Computed values

tetragonal HfTaIr6 (P4/mmm, #123) by r2SCAN (remark: metallic, and in good metals electrons carry most of the heat) => bulk over shear modulus 1.62, longitudinal sound speed 5.33 km/s, transverse sound speed 3.10 km/s, mean sound speed 3.44 km/s, Debye temperature 415 K, minimum lattice thermal conductivity 1.1 W/(m K)
IrTeSe2 (P1) by r2SCAN => bulk over shear modulus 1.99, longitudinal sound speed 3.34 km/s, transverse sound speed 1.83 km/s, mean sound speed 2.04 km/s, Debye temperature 209 K, minimum lattice thermal conductivity 0.46 W/(m K)